First-principles data

| compound | space group | functional | remark | net magnetization [μB/atom] |
|---|---|---|---|---|
| ZrTiClF5 | I4mm | r²SCAN | not the ground state | 0.25 |